Calculated properties

formula & space group & system & functional & result \\
\hline
monoclinic Rb2Ga2Se3 & C2/m & - & r2SCAN+rVV10 & bulk modulus 30 GPa \\
hexagonal Hf2Ni3Si & P63/mmc & (10-13) slab, spin polarisation off & r²SCAN & surface energy 2.32 J/m² \\